Within HSE06-D3(BJ)//r²SCAN+rVV10, the reaction In-O-H* + GaMe3 → In-O-GaMe2* + CH4 (next cycle's ligand exchange; following O-H* + InMe3 → O-InMe2* + CH4 and then O-InMe2* + H2O → O-InMe(OH)* + CH4 and then O-InMe(OH)* + H2O → O-In(OH)2* + CH4; the grafted In is bonded to one O and one OH of the surface) on OH-terminated α-cristobalite SiO2(101) with 4.9 OH nm⁻² as single silanols (simulation box cross-sectional area: 1.63 nm2) (remark: the saddle covers only a later part of the step; the starting surface has a lower form) is found to have a calculated thin-slab band gap including surface states at the transition state of 4.78 eV.